RuCl2(CO)3(ads) on B-precovered Ru(0001) with an B areal density of 23.9 × 10^14 cm⁻², A = 1.59 nm² by r2SCAN+rVV10//rev-vdW-DF2 (remark: the same calculation in rev-vdW-DF2 missed its lab check on clean surfaces; an adsorbed state may be short-lived; the search may have missed a lower arrangement of the layer) => Ead (negative = bound) -2.94 eV